First-principles data

Within r²SCAN on HSE06 geometries, N on O's site next to Na on Zn's site in wurtzite ZnO in P63mc (charge +2, spin 1, about C1 symmetry, nucleus: Zn with 3 O at 1.92 to 1.94 Å and 1 N at 2.10 Å, 2.1 Å from the atom with the most spin) is found to have a quadrupole coupling eQVzz/h of ⁶⁷Zn of 34.4 MHz and a net spin on the atom (in its Voronoi cell) of 0.058 electrons.